Simulation summary

CHCCHCO adsorbed on the Ru(10-11) surface; optB88-vdW//rev-vdW-DF2 (remark: the same calculation in rev-vdW-DF2 missed its lab check); adsorbate binding energy (negative = attractive): -4.97 eV; ΔE_f (vs. CH4(g), H2O(g), H2(g)): 3.46 eV